Computed values

HfSiO4 (I41/amd), Cu on Hf's site by r2SCAN with HSE06 band edges (remark: less sure for a partly filled d or f shell; the host's gap may be too narrow; this method missed its lab check) => ε(1-/2-) − E_v 2.13 eV, E_c − ε(1-/2-) 5.11 eV
Ga3AlP4 (#215), ruthenium substitutional on gallium, ordered alloy by HSE06 (remark: less sure for a partly filled d or f shell; a charge may not be stable) => ε(1-/2-) − E_v 2.01 eV, E_c − ε(1-/2-) 0.28 eV
aluminum nitride (AlN), hydrogen in an interstitial position next to a boron substitutional on aluminum, overall spin moment 1 μB when the defect charge is 0, 0 μB when it is -1, metastable arrangement when it is 0 by HISS (remark: one charge is never the lowest (negative U); this method missed its lab check) => acceptor ionization energy (0/1-) 2.41 eV, E_c − ε(0/1-) 4.20 eV
4H-silicon carbide, fluorine in an interstitial position next to a silicon-on-carbon antisite, most stable geometry for each charge state by r²SCAN (remark: not checked against measurements) => ε(3+/1+) − E_v 0.27 eV, pressure coefficient of the (+3/+1) charge transition level with respect to the valence band edge 15 meV/GPa, shift per unit pressure of the (+3/+1) trap depth measured from the conduction band edge, E_C − E_T -13 meV/GPa
wurtzite GaN (P63mc), O on N's site next to Sn on Ga's site, in its lowest form at each charge by r²SCAN (remark: the pair may not be bound; not checked against measurements) => ε(2+/0) − E_v 1.89 eV, pressure coefficient of the (+2/0) charge transition level with respect to the valence band edge 4 meV/GPa, shift per unit pressure of the (+2/0) trap depth measured from the conduction band edge, E_C − E_T 32 meV/GPa
α-alumina, zirconium substitutional on aluminum next to a nitrogen substitutional on oxygen, most stable geometry for each charge state by HSE06 (remark: its two charges lie on unlike sites or axes; not checked against measurements) => ε(1+/0) − E_v 2.13 eV, pressure coefficient of the (+1/0) charge transition level with respect to the valence band edge -2 meV/GPa, shift per unit pressure of the (+1/0) trap depth measured from the conduction band edge, E_C − E_T 53 meV/GPa
zinc-blende ZnS, arsenic in an interstitial position by G₀W₀@r2SCAN + r2SCAN relaxation energies (remark: a lower state may be missing; may be too deep; a charge may not be stable; the host's gap may be too narrow; not converged with the cell's size; not checked against measurements) => ε(2+/1+) − E_v 0.89 eV
rhombohedral lanthanum aluminate (#167), tantalum in an interstitial position by HSE06 (remark: a lower state may be missing; the guest may have taken a host atom's site; spin-orbit coupling matters here, and is left out; less sure for a partly filled d or f shell; r2SCAN misplaces the host's 4f levels; an unsure finite-size correction; the host's gap may be too narrow; this method missed its lab check) => ε(5+/4+) − E_v 3.26 eV, E_c − ε(5+/4+) 2.22 eV
silicon carbodiimide nitride (Si2CN4) (#41), platinum substitutional on silicon by HSE06 (remark: spin-orbit coupling matters here, and is left out; less sure for a partly filled d or f shell; the host's gap may be too narrow) => ε(1+/0) − E_v 0.62 eV, donor ionization energy (1+/0) 5.16 eV, acceptor ionization energy (0/1-) 2.17 eV, E_c − ε(0/1-) 3.62 eV, ε(1-/2-) − E_v 3.51 eV, E_c − ε(1-/2-) 2.28 eV
alpha-quartz silica, copper in an interstitial position next to a carbon substitutional on oxygen, overall spin moment 1 μB when the defect charge is 0, 0 μB when it is -1, metastable arrangement when it is -1 by DD-r2SCAN => acceptor ionization energy (0/1-) 7.46 eV, E_c − ε(0/1-) 3.12 eV
gallium arsenide (GaAs), zinc substitutional on gallium next to an arsenic-on-gallium antisite, most stable geometry for each charge state by DD-r2SCAN => acceptor ionization energy (0/1-) 1.06 eV, pressure coefficient of the (0/-1) charge transition level with respect to the valence band edge 23 meV/GPa, shift per unit pressure of the (0/-1) trap depth measured from the conduction band edge, E_C − E_T 91 meV/GPa
rhombohedral BaTiO3 (R3m), Ca on Ti's site by HSE06 (remark: the host's gap is unsure) => ε(0/2-) − E_v 0.94 eV, E_c − ε(0/2-) 3.22 eV
hexagonal lanthanum oxide (#164), bismuth substitutional on lanthanum, spin magnetic moments of 1 and 0 μB in charge states +1 and 0, respectively by r²SCAN (remark: one charge is never the lowest (negative U); the host itself traps this carrier about as well; this method missed its lab check) => ε(1+/0) − E_v 0.34 eV, donor ionization energy (1+/0) 3.88 eV
yttrium aluminum garnet (YAG), copper substitutional on aluminum, Wyckoff 16a site, 6-fold coordinated by O, mean neighbour distance 1.92 Å by r2SCAN with HSE06 band edges (remark: less sure for a partly filled d or f shell; the carriers may be the host's own; a charge may not be stable; the host's gap may be too narrow; this method missed its lab check) => ε(2+/1+) − E_v 0.57 eV, E_c − ε(2+/1+) 5.68 eV
Mg3CdTe4 (#215), oxygen substitutional on tellurium, ordered alloy by r2SCAN+rVV10 with HSE06 band edges (remark: spin-orbit coupling matters here, and is left out; may be too deep; a charge may not be stable; the host's gap may be too narrow) => acceptor ionization energy (0/1-) 2.50 eV, E_c − ε(0/1-) 0.25 eV
ZrSiO4 (I41/amd), Cr on Si's site by DD-RSH-CAM (remark: less sure for a partly filled d or f shell; this method missed its lab check) => ε(2+/1+) − E_v 1.29 eV, E_c − ε(2+/1+) 6.71 eV, ε(1+/0) − E_v 1.93 eV, donor ionization energy (1+/0) 6.07 eV, acceptor ionization energy (0/1-) 4.08 eV, E_c − ε(0/1-) 3.92 eV
silicon (Si), substitutional nitrogen next to substitutional germanium, spin magnetic moments of 1 and 0 μB in charge states 0 and -1, respectively by HSE06 => acceptor ionization energy (0/1-) 0.88 eV, E_c − ε(0/1-) 0.26 eV
tetragonal rutile tin dioxide, manganese substitutional on tin, spin magnetic moments of 4 and 3 μB in charge states +1 and 0, respectively by DD-r2SCAN => ε(1+/0) − E_v 0.93 eV, donor ionization energy (1+/0) 3.06 eV
β-silicon nitride, hafnium substitutional on silicon next to a germanium substitutional on silicon, spin magnetic moments of 0 and 1 μB in charge states 0 and -1, respectively by HSE06 (remark: one charge is never the lowest (negative U); the pair isn't bound at some charges) => acceptor ionization energy (0/1-) 4.68 eV, E_c − ε(0/1-) 1.09 eV
cubic dysprosium oxide, titanium in an interstitial position by HSE06 (remark: a lower state may be missing; not converged with the cell's size; less sure for a partly filled d or f shell; a charge may not be stable; the host's gap may be too narrow; this method missed its lab check) => ε(1-/2-) − E_v 5.40 eV, E_c − ε(1-/2-) 0.06 eV
luzonite Ga3AlAs4, tin substitutional on arsenic, ordered alloy by HSE06 (remark: a charge may not be stable; not checked against measurements) => ε(1+/0) − E_v 0.08 eV, donor ionization energy (1+/0) 1.59 eV
orthorhombic antimony selenide (#62), nitrogen substitutional on selenium, at the 4c position, 3 × Sb at ⟨d⟩ = 2.87 Å by HSE06 (remark: a charge may not be stable; not checked against measurements) => ε(4+/2+) − E_v 0.16 eV, E_c − ε(4+/2+) 1.28 eV, ε(2+/1+) − E_v 0.17 eV, E_c − ε(2+/1+) 1.27 eV
B-Ta2O5 (C2/c), Co on Ta's site by DD-RSH-CAM (remark: less sure for a partly filled d or f shell; the carriers may be the host's own; a charge may not be stable; this method missed its lab check) => ε(4+/2+) − E_v 1.81 eV, E_c − ε(4+/2+) 3.84 eV
aluminum arsenide (AlAs), missing aluminum atom, spin magnetic moments of 3 and 2 μB in charge states 0 and -1, respectively by HISS (remark: the spin is unsure; this method missed its lab check) => acceptor ionization energy (0/1-) 0.94 eV, E_c − ε(0/1-) 1.43 eV
cubic Y2O3 (Ia-3), Sb on Y's site, on the Y site with 6 O neighbours at a mean 2.28 Å, net spin 0 μB at charge +2 and 1 μB at charge +1 by HSE06 (remark: one charge is never the lowest (negative U)) => ε(2+/1+) − E_v 3.66 eV, E_c − ε(2+/1+) 2.00 eV
monoclinic HfO2 (P21/c), F on O's site next to S on O's site, in its lowest form at each charge by HSE06 (remark: its two charges lie on unlike sites or axes; not checked against measurements) => ε(1+/1-) − E_v 5.32 eV, pressure coefficient of the (+1/-1) charge transition level with respect to the valence band edge 25 meV/GPa, shift per unit pressure of the (+1/-1) trap depth measured from the conduction band edge, E_C − E_T -25 meV/GPa
MgZnO2 (Pmc21), Br on O's site, an ordered alloy, on the 2a site with 2 Mg + 2 Zn neighbours at a mean 1.98 Å by DD-RSH-CAM + a hydrogenic model with r2SCAN's band mass (remark: the host's gap may be too wide; this method missed its lab check) => ε(1+/0) − E_v 5.65 eV, donor ionization energy (1+/0) 0.08 eV
single Ir interstitial in a-C:H with 36% H content, cell average, taking the minimum-energy configuration from each cell by r²SCAN (remark: not checked against measurements; the glass is a bond-switching model; charge or spin leaves the guest in some cells) => acceptor ionization energy (0/1-) 1.49 eV
cubic scandium oxide (#206), gold in an interstitial position by HSE06 (remark: a lower state may be missing; spin-orbit coupling matters here, and is left out; less sure for a partly filled d or f shell; a charge may not be stable; the host's gap may be too narrow; this method missed its lab check) => ε(4+/3+) − E_v 0.51 eV, E_c − ε(4+/3+) 5.20 eV
argutite (germanium dioxide), nitrogen substitutional on oxygen next to an arsenic substitutional on germanium, most stable geometry for each charge state by DD-r2SCAN (remark: not checked against measurements) => ε(1+/0) − E_v 2.28 eV, pressure coefficient of the (+1/0) charge transition level with respect to the valence band edge -3 meV/GPa, shift per unit pressure of the (+1/0) trap depth measured from the conduction band edge, E_C − E_T 55 meV/GPa
antiferrodistortive strontium titanate, osmium substitutional on titanium, spin magnetic moments of 1 and 0 μB in charge states -1 and -2, respectively by DD-r2SCAN (remark: depends on the cell's size; may include a distortion of the host itself) => ε(1-/2-) − E_v 3.29 eV, E_c − ε(1-/2-) 0.46 eV
β-gallium oxide, missing oxygen atom next to a titanium substitutional on gallium, Ga site with 6 O neighbours at a mean 2.00 Å and O site with 3 Ga neighbours at a mean 1.87 Å, magnetic moment 0 μ_B at q = +1 and 1 μ_B at q = 0 by DD-r2SCAN (remark: the pair isn't bound at some charges) => ε(1+/0) − E_v 3.79 eV, donor ionization energy (1+/0) 1.75 eV